First-principles data

Formula	Functional	Remark	Result
the gas-phase addition OsO4 + CH3OH → OsO3(CH3O)(OH)	PBE0-D3(BJ)//ωB97X-D3(BJ)	not checked against measurements	activation enthalpy at 298 K relative to the separated reactants on the singlet surface 90.8 kJ mol⁻¹
homogeneous gas reaction WOF₄ + HF → W(OH)F₅ (addition route)	transition-state theory with Eckart tunneling on ωB97M-V//ωB97X-D3(BJ) (ωB97X-V for some structures)	not checked against measurements; may be far slower at low pressure	log10 of the reaction efficiency k/k_coll at 100 °C in the high-pressure limit -12.3; log10 of the reaction efficiency k/k_coll at 200 °C in the high-pressure limit -10.6; log10 of the reaction efficiency k/k_coll at 300 °C in the high-pressure limit -9.4; log10 of the reaction efficiency k/k_coll at 400 °C in the high-pressure limit -8.6